First-principles data

| formula | space group | case | method | remark | calculated energy gap [eV] |
|---|---|---|---|---|---|
| orthorhombic InLaO<sub>3</sub> | #62 | +2% (001) biaxial strain | PBE0@PBE | - | 4.56 |
| Co3Ag | Pmmm | - | DFT-PBE | - | 0.00 |
| InGa2Sb3 | P63mc | - | DFT-HSE06 | doubtful: the step to a band edge, which was taken from another method's bands, may not hold here | 0.00 |
| O<sub>3</sub>PbSi | #221 | -0.8% (111) biaxial strain | HSE06@PBE | - | 2.58 |